Compound  Space group  Theory  Remark  Result
Cu3Ni  Pm-3m  DFT-PBE  -  theoretical density 8.885 g/cm^3; average nearest-neighbor distance 2.545 angstrom; lattice constant a 3.598 angstrom; average distance d_avg from Ni to the 12 nearest atoms 2.545 angstrom; average distance d_avg from Cu to the 12 nearest atoms 2.545 angstrom
Ta9FeCoS6  P-6  DFT-PBE  doubtful  theoretical density 10.47 g/cm^3; average nearest-neighbor distance 2.466 angstrom; lattice constant a 10.32 angstrom; lattice parameter c 3.326 angstrom; average distance d_avg from Co to the 6 nearest atoms 2.483 angstrom; average distance d_avg from Fe to the 6 nearest atoms 2.482 angstrom
PtRhTe4  C2/m  PBE+D3(BJ)  -  theoretical density 9.432 g/cm^3; average nearest-neighbor distance 2.651 angstrom; lattice constant a 12.39 angstrom; b lattice parameter 3.995 angstrom; lattice parameter c 6.933 angstrom; cell angle beta (conventional cell) 124.0 °
InSc2GaO6  R3  DFT-PBEsol  -  theoretical density 5.405 g/cm^3; average nearest-neighbor distance 2.019 angstrom; lattice constant a 5.281 angstrom; lattice parameter c 14.14 angstrom; average distance d_avg from Ga to the 6 nearest atoms 2.026 angstrom; average distance d_avg from Sc to the 6 nearest atoms 2.117 angstrom